| Crystal | Space group | Theory | Remark | Result |
|---|---|---|---|---|
| orthorhombic Ba2 Ga1 La1 Te5 | Cmc2_1, #36 | r2SCAN+rVV10 | - | mean electron mass 0.24 m_e |
| tetragonal As3 La2 Rh4 Zn1 | P-4m2, #115 | r²SCAN | - | volume 18 Å³/atom |
| monoclinic S6 Sc5 Y1 | C2/m, #12 | r²SCAN | metallic, and in good metals electrons carry most of the heat | bulk over shear modulus 1.84; longitudinal sound speed 6.86 km/s; transverse sound speed 3.85 km/s; mean sound speed 4.29 km/s; Debye temperature 485 K; minimum lattice thermal conductivity 1.2 W/(m K) |
| rhombohedral Au1 Ca1 Pd4 Sn2 | R-3m, #166 | r²SCAN | - | colour CIELAB (L*) 71; colour CIELAB (a*) 4; colour CIELAB (b*) 5; colour CIELAB (C*) 6 |